{"formula": "tetragonal PdIrNb2", "sg": "P4/mmm", "xc": "r2SCAN meta-GGA", "density of states at the Fermi level [per eV per atom]": 0.76}